Simulation summary

ωB97M-V/SMD//B3LYP-D4 predicts that the intermediate in the aqueous cleavage of the Si-C bond of Si(OH)3-CH2NH2 (a cluster model of a low-k film, as made or after a plasma) by acid hydrolysis with H3O⁺ (3 further explicit waters, etchant at 1 mol/L, associative path; at this point: adduct) has a Si-C Wiberg bond order (bond to the leaving group) of 0.72, an intrinsic atomic orbital charge on the central Si of 1.79 e and an intrinsic atomic orbital charge on the leaving C of -0.57 e.